| crystal | symmetry | system | functional | remark | result |
|---|---|---|---|---|---|
| initially bare monoclinic HfO2(-111), after adding 10.7 HF per nm² | - | one impact of a neutral 25 eV Ar atom, incident along the normal, aimed at a point 0.1 Å from the highest Hf atom, on a line that passes 1.08 Å from F 1.5 Å above the top and 1.79 Å from F 0.9 Å above the top, slab at 0 K, depths below the host's highest atom, negative above it | r²SCAN molecular dynamics | one trajectory, not a mean | nearest-neighbor distance d_NN of the projectile at 1.2 fs 3.25 Å; nearest-neighbor distance d_NN of the projectile at 7.1 fs 2.65 Å; nearest-neighbor distance d_NN of the projectile at 13 fs 2.10 Å; nearest-neighbor distance d_NN of the projectile at 19.1 fs 1.74 Å; nearest-neighbor distance d_NN of the projectile at 27.3 fs 2.00 Å; nearest-neighbor distance d_NN of the projectile at 34.1 fs 1.79 Å |
| anatase-phase TiO2 with 1 Ti replaced by Er and 1 O replaced by F in a cell of 16 formula units | - | lowest arrangement found, stress-free, space group Pm, the ideal anatase cell's axes a ≤ b | PBEsol | not checked against measurements; functionals disagree on whether it's polar; the cell is polar, so this may be a frozen ferroelectric's response; includes local shifts around the defects | ionic polarization P_ion (nominal charges) 2.2 μC/cm² |
| adsorbate-free AlN(10-10) | - | reaction H2 → H* + H* (dissociative adsorption), 0.93 nm² cell | RPBE//r²SCAN+rVV10 | not checked against measurements | E_ads of the unreacted molecule (negative = bound) -0.06 eV; energy of reaction, from isolated reactants to product -1.10 eV; best-site reaction energy, separated reactants to product (best of the sites found) -1.41 eV |
| wet-etch step in which H3PO4 in water breaks the Si-N bond of the SiCN cluster model Si(NH2)3-N(CH3)SiH3 | - | 3 further explicit waters, etchant at 1 mol/L, associative path | LC-ωPBE-D3(BJ)/SMD//B3LYP-D4 | this method missed its lab check; the change with temperature is unreliable; probably overstates the barrier, as another protonated group would leave first; ωB97M-V's Si-N barriers are far below those from measured etch rates | log10(k_Eyring/s⁻¹) per bond at 80 °C with 1 mol/L etchant 3.8; log10(k_Eyring/s⁻¹) per bond at 160 °C with 1 mol/L etchant 5.3 |
| substitutional Cl at the O site in a-InGaZnO with In:Ga:Zn = 1:3:2 | - | at an O site originally bonded to Ga at 1.85 Å, In at 2.09 Å, In at 2.09 Å | HSE06 | a learned potential made the glass; not checked against measurements; one site in one model; one of its charges may have a lower form; in a larger cell the conduction band may take its electrons | (+/−) level's depth below the conduction band minimum -0.31 eV |
| Zn2SnO4 (P4122), with 12.5% of Sn replaced by Ti (1.5 × 10^21 cm^-3) | - | periodic array of neutral dopants, at the undoped r2SCAN lattice, no spin-orbit coupling | TASK on r²SCAN geometries | not checked against measurements | valence-band shift ΔE_v relative to the undoped crystal, aligned at the host cores -0.007 eV; unfolded spectral weight of the valence band maximum 98 %; titanium character of the valence band edge 0.1 %; ΔE_CBM (doped minus undoped, host cores aligned) 0.165 eV; spectral weight retained by the conduction band edge 95 %; Ti share of the CB edge 0.8 % |
| rock-salt AlN co-doped with 8.33 at.% Mg and 8.33 at.% Sn (cation basis) | - | stress-free, one quasi-random Al40Mg4Sn4N48 cell | HSE06 on r²SCAN+rVV10 geometries | this method missed its lab check | computed energy band gap (counting any defect levels) 4.70 eV |
| GeO2/Ge(001) | - | interstitial H (charge -1; 0.1 Å into the amorphous GeO2 from the interface; nearest its centre are H at 0.0 Å, Ge at 1.5 Å and O at 2.2 Å) in a stack | PBEsol on HSE06 geometries | atoms' shifts narrowly missed their lab check; one small model of the interface; includes a wider rearrangement of the stack; atoms move off their sites | initial-state Ge 2p XPS shift produced by the defect at a single atomic site 1.5 Å from its center -0.58 eV; initial-state O 1s XPS shift produced by the defect at a single atomic site 2.2 Å from its center -1.02 eV; initial-state O 1s XPS shift produced by the defect at a single atomic site 2.5 Å from its center -0.72 eV; initial-state O 1s XPS shift produced by the defect at a single atomic site 2.7 Å from its center -0.29 eV; initial-state Ge 2p XPS shift produced by the defect at a single atomic site 3.1 Å from its center -0.63 eV; initial-state Ge 2p XPS shift produced by the defect at a single atomic site 3.2 Å from its center -0.30 eV |
| P63mc 4H-SiC with 1.56% substitution of C by Be (7.6×10²⁰ cm⁻³) | - | periodic array of neutral dopants, site beside 4 Si (quasi-cubic), at the undoped r2SCAN lattice, site symmetry 3m, no spin-orbit coupling | HSE06 on r²SCAN geometries | not checked against measurements; another form is close in energy, and other methods may prefer it | spin-down (minority) shift on doping of the lowest branch of the split conduction band edge 0.014 eV; spectral weight of the lowest level of the split conduction band edge (minority spin) 59 %; doping-induced shift of the second-lowest level of the split conduction band edge (minority spin) 0.185 eV; minority-spin spectral weight of the second-lowest level of the split conduction band edge 33 % |
| m-ZrO2 | - | C dopant on an O site paired with a Nb dopant on a Zr site (CO–NbZr), charge 0, spin 1/2, on the O site with 4 Zr at a mean 2.21 Å, about C1 symmetry, nucleus: O with 3 Zr at 2.14 to 2.27 Å and 1 Nb at 2.33 Å, 2.63 Å from the atom with the most spin | PBEsol on HSE06 geometries | this charge is never the stable one | isotropic hyperfine parameter a for ¹⁷O -13.9 MHz; anisotropic part b of the ¹⁷O hyperfine interaction (A∥ = a_iso + 2b) -5.29 MHz; ¹⁷O NQCC -1.51 MHz; ∫(ρ↑ − ρ↓) dV over the atom's Voronoi cell 0.035 electrons |
| vacant Ga site near the interface of pseudomorphic Al0.25Ga0.75N on GaN(0001) | - | 6.2 Å into the GaN from interface 1, the Ga face, (0001), of GaN against Al0.25Ga0.75N, at a site bonded to 4 N | r²SCAN | one site in one model; the defect moves or rebonds away from this site; the same calculation in HSE06 missed its lab check | effective correlation energy U_eff at charge state +3 0.73 eV |
| BN | F-43m | C dopant on a B site paired with a B monovacancy (CB–VB), charge +1, spin 3/2, about Cs symmetry, nucleus: B with 4 N at 1.52 to 1.59 Å, 4.08 Å from the atom with the most spin, mean of 2 alike | HSE06 | in a test radical the isotropic part was over 25% off the all-electron value | smallest-magnitude principal value of the ¹¹B hyperfine tensor -4.50 MHz; intermediate-magnitude principal value of A(¹¹B) -7.35 MHz; largest-magnitude principal value of the ¹¹B hyperfine tensor -8.01 MHz; core-polarization contribution to the ¹¹B isotropic hyperfine coupling constant 0.61 MHz |
| the reaction CHCHC* → CCHC* + H* on Si-terminated HfSi(210) (axes b < c < a) | - | - | optB88-vdW//rev-vdW-DF2 | not checked against measurements | ΔE_rxn (species adsorbed separately) 0.61 eV |
| Ir(acac)(CO)2(ads) → Ir(CO)2(ads) + acac(ads) on Ir(211) at a precoverage of 5.5 H nm⁻² | - | 1.82 nm² cell, acac: acetylacetonate | rev-vdW-DF2 | - | iridium-oxygen distance in the activated complex (bond being broken) 3.05 Å; modulus of the imaginary harmonic frequency of the transition structure on a rigid slab 59 cm-1; total net Bader charge of the adsorbed species in the TS geometry -0.32 e; ZPE difference between transition state and initial state -0.04 eV |
| reaction AlBr3* → AlBr2* + Br* on Al-terminated D023-ZrAl3(110) | - | - | optB88-vdW//rev-vdW-DF2 | this method puts whole depositions too far uphill | ΔE_rxn (species adsorbed separately) -0.11 eV |
| bixbyite In2O3 | Ia-3 | N dopant on an O site paired with a Ti dopant on an In site (NO–TiIn), charge 0, on the In site with 6 O at 2.13 to 2.23 Å, atom: In with 5 O at 2.14 to 2.24 Å and 1 N at 2.24 Å, 2.2 Å from the defect | PBEsol ΔSCF on r²SCAN geometries | such values missed their lab check, which had only other elements | In 3d core-level shift relative to the same site in the perfect crystal -0.20 eV; In 3d BE shift referenced to the mean over In sites in the pristine host -0.19 eV |
| 2H-MoS2 (space group P63/mmc) doped with 2.3×10²¹ cm⁻³ titanium occupying 12.5% of the molybdenum sites | - | bulk layered crystal, periodic array of neutral dopants, at the undoped r2SCAN+rVV10 lattice, no spin-orbit coupling | r²SCAN on r²SCAN+rVV10 geometries | not checked against measurements | rigid-band E_V − E_F of the undoped host at the same hole density 0.880 eV; N(E_F) of the undoped host with rigid bands at the same hole concentration 1.8e+22 per eV per cm³ |
| rutile GeO2 | P42/mnm | Cd dopant on a Ge site (CdGe), charge 0, spin 1, about D2h symmetry, nucleus: O with 2 Ge at 1.84 Å and 1 Cd at 2.04 Å, 2.04 Å from the atom with the most spin, mean of 2 alike | PBEsol on HSE06 geometries | not a gapped ground state in this method | isotropic hyperfine parameter a for ¹⁷O -20.8 MHz; anisotropic part b of the ¹⁷O hyperfine interaction (A∥ = a_iso + 2b) -11.3 MHz; ¹⁷O NQCC 8.13 MHz; ∫(ρ↑ − ρ↓) dV over the atom's Voronoi cell 0.141 electrons |
| Al3Sc | Pm-3m | L12 structure, under a constant hydrostatic pressure of 8 GPa, in tension along [111], other stresses relaxed, stress and strain counted from the hydrostatic state | r²SCAN | - | dilatation at 1% applied strain in tension 0.7 %; dilatation at 2.5% applied strain in tension 1.7 %; dilatation at 5% applied strain in tension 3.5 %; dilatation at 7.5% applied strain in tension 5.4 %; dilatation at 10% applied strain in tension 7.3 %; dilatation at 12.5% applied strain in tension 9.4 % |
| ligand-exchange channel of the gas-phase MoBr4 + SiH3N(CH3)2 reaction leading to Mo(N(CH3)2)Br3 + SiH3Br | - | - | ωB97X-D3(BJ) | - | r(Mo–Br) of the reacting bond in the first reactant 2.36 Å; Mo–Br Mayer bond order in the first reactant (reacting bond) 1.17; Hirshfeld atomic charge on molybdenum in reactant 1 0.49 e; length of the reacting Si–N bond in the second reactant 1.72 Å; Mayer bond order (MBO) of the reactive Si–N bond in the second reactant 1.11; silicon partial charge in reactant 2 (Hirshfeld scheme) 0.34 e |
| Pt | Fm-3m | freestanding 1.13-nm-thick (111)-oriented thin film, 5 atomic layers, with 7.5 O atoms/nm² adsorbed in an ordered layer on the top face | PBEsol | not checked against measurements | E_ads per O atom (vs. ½ O2, negative = exothermic, ZPE excluded) -1.14 eV |
| Ti(CH3)Cl3 + HN(CH3)2 → Ti(N(CH3)2)(CH3)Cl2 + HCl (protonolysis, gas phase) | - | - | r²SCAN-D4//ωB97X-D3(BJ) | the same calculation in ωB97M-V missed its lab check on transition metals' reaction enthalpies | enthalpy change of the reaction at 298 K 49.6 kJ/mol |
| otherwise clean Si(111)-2x2 adatom structure | - | reaction F* + H* → HF(g) (recombinative desorption) at an adatom and the nearest rest atom (Ge-F and Ge-H), 1.54 nm² cell | RPBE//r²SCAN+rVV10 | not checked against measurements | ΔE_rxn (separated products) 0.95 eV; ΔE_rxn (adsorbed products, before desorption) 1.30 eV; product desorption energy -0.35 eV |
| otherwise clean Ge(001)-2×1 | - | reaction SnH3* → SnH2* + H* (decomposition of an adsorbed fragment; the group's H moves to a surface Ge atom that is two bonds from its site, and its Sn atom bonds to a surface Ge atom that is two bonds from its site) at the two atoms of one dimer (Ge-SnH3 and Ge-H), 2.56 nm² cell | r²SCAN+rVV10 | a state with two lone dangling bonds may have a lower, spin-polarized form | length of the newly formed H-Ge bond in the product 1.54 Å; length of the newly formed Sn-Ge bond in the product 2.70 Å |